Calculated properties

Formula  Symmetry  System  Theory  Remark  Defect formation enthalpy ΔHf [eV]
Fe6PtNi  Fm-3m  neutral Fe-on-Pt antisite, 32-atom cell, from the pure elements  PET-OMat-S (machine-learned potential)  -  0.89
TaNb2N3  P-62m  neutral Nb-on-Ta antisite, 36-atom cell, from the pure elements  DFT-PBEsol  -  -0.02
CaMg2Bi2  P-3m1  neutral Bi interstitial, 30-atom cell, from the pure elements  DFT-PBEsol  -  2.23
rhombohedral GeSe  -  Cuᵢ×, 32-atom cell, Se-rich  SCAN  doubtful: it includes the strain energy of another functional's geometry  1.70
triclinic Ge5 Si7  P1, triclinic  V_{Ge}× (site 5 of 5), 24-atom cell, Ge-rich  DFT-PBE  doubtful  2.92
monoclinic Cs1 Ga4 H4 Sr1  P2/m, monoclinic  V_{H}× (site 2 of 2), 40-atom cell, from the pure elements  DFT (r2SCAN)  -  0.80
orthorhombic F4 Mn1 Ni1  Cmmm, orthorhombic  V_{F}× (next to 1 Mn and 2 Ni), 24-atom cell, from the pure elements  r2SCAN+rVV10  doubtful: it includes the strain energy of another functional's geometry  5.37
rock-salt TiC  Fm-3m  neutral C vacancy, 32-atom cell, Ti-rich  DFT (r2SCAN)  -  -0.97
monoclinic C1 N3 Zr4  C2/m, monoclinic  Nᵢ×, 32-atom cell, from the pure elements  PET-OMat-S (machine-learned potential)  -  2.11
Y₂Zr₂O₇ pyrochlore  -  V_{Zr}×, 44-atom cell, from the pure elements  PET-OMat-S (machine-learned potential)  -  15.35
trigonal Ge1 Mg1 N1 Sb1  P3m1, trigonal  V_{Ge}×, 36-atom cell, from the pure elements  PET-OMAD-S (machine-learned potential)  -  2.01
hexagonal C2 Nb1 Si1  P6₃mc, hexagonal  V_{C}× (4-fold site), 32-atom cell, from the pure elements  TPSS  doubtful: it includes the strain energy of another functional's geometry  -0.02
trigonal C6 Pb1 Si5  P3m1, trigonal  Si_{C}× (site 2 of 6), 36-atom cell, from the pure elements  DFT (r2SCAN)  doubtful: it includes the strain energy of another functional's geometry  3.20
tetragonal Ag2 Al1 Cu2  I4mm, tetragonal  V_{Cu}× (8-fold site), 25-atom cell, from the pure elements  DFT (LDA)  doubtful: it includes the strain energy of another functional's geometry  0.67
rock-salt InN  Fm-3m  neutral N interstitial, 32-atom cell, N-rich  DFT-PBEsol  -  2.62
zinc-blende GaN  F-43m  neutral N interstitial, 32-atom cell, N-rich  WC  doubtful: it includes the strain energy of another functional's geometry  5.05
trigonal S6 Sn1 Ta1 Ti1  P3m1, trigonal  Tiᵢ×, 36-atom cell, from the pure elements  DFT-PBEsol  doubtful: it includes the strain energy of another functional's geometry  -2.03
trigonal In2 P1 Sb1  P3m1, trigonal  V_{Sb}× (site 2 of 2), 32-atom cell, from the pure elements  DFT-PBE  doubtful  1.48
orthorhombic Hf3 O8 Zr1  Pmm2, orthorhombic  V_{Hf}× (site 1 of 2), 24-atom cell, from the pure elements  DFT (LDA)  doubtful: it includes the strain energy of another functional's geometry  17.47
trigonal Cd2 S3 Se1 Zn2  P3m1, trigonal  Cdᵢ×, 32-atom cell, from the pure elements  DFT-PBEsol  -  2.24
trigonal N4 Nb2 Ta1 Ti1  P3m1, trigonal  V_{Ti}×, under +1.5% of biaxial strain in the (0001) plane, 32-atom cell, from the pure elements  DFT (r2SCAN)  -  2.92
trigonal B1 C1 Nb4 P2  P-3m1, trigonal  C_{P}×, 32-atom cell, from the pure elements  PET-OMAD-S (machine-learned potential)  -  2.43
CuAu-ordered InGaP2  P-4m2  neutral F interstitial, 32-atom cell, from the pure elements  SevenNet-0 (machine-learned potential)  -  -1.14
trigonal Ga1 In1 O6 Sc2  P-3m1, trigonal  Ga_{Sc}×, 30-atom cell, from the pure elements  PW91  doubtful: it includes the strain energy of another functional's geometry  3.87
AlF3  Pm-3m  neutral Al vacancy, 32-atom cell, Al-rich  DFT-PBE  -  17.55
tetragonal Nb1 O5 P1  P4/nmm, tetragonal  V_{P}×, 28-atom cell, from the pure elements  DFT-PBEsol  -  15.90
lautite (CuAsS)  Pnma  neutral Cu-on-S antisite, 24-atom cell, from the pure elements  PET-OMAD-S (machine-learned potential)  -  2.58
Au  Fm-3m  neutral C interstitial, 27-atom cell, from the pure elements  rVV10  doubtful: it includes the strain energy of another functional's geometry  4.60
monoclinic Ge1 Si7  Cm, monoclinic  V_{Ge}×, 32-atom cell, Ge-rich  AM05  doubtful: it includes the strain energy of another functional's geometry  2.66
Hf2ZrS6  P-3m1  neutral S-on-Zr antisite, 36-atom cell, from the pure elements  DFT (LDA)  doubtful: it includes the strain energy of another functional's geometry  6.09
orthorhombic Mo3 Te8 W1  Imm2, orthorhombic  W_{Mo}× (site 2 of 2), 24-atom cell, from the pure elements  r2SCAN+rVV10  doubtful: it includes the strain energy of another functional's geometry  0.68
tetragonal Mg2 S1 Se1  P-4m2, tetragonal  Sᵢ×, 32-atom cell, from the pure elements  LAK  doubtful: it includes the strain energy of another functional's geometry  1.27